Computed values

| Crystal | System | Method | Remark | ¹⁷O C_Q [MHz] |
|---|---|---|---|---|
| amorphous InGaZnO4 (cooled at 270 K/ps) | O atom (bonded to 2 In and 1 Ga; 3.69 Å from the defect) at interstitial H (charge +1; as a hydroxyl; nearest metals Zn at 2.5 Å, In at 2.8 Å, In at 2.8 Å, Ga at 3.0 Å and In at 3.1 Å) | HSE06 on r2SCAN geometries | such values missed their lab check; a learned potential made the glass | 5.72 |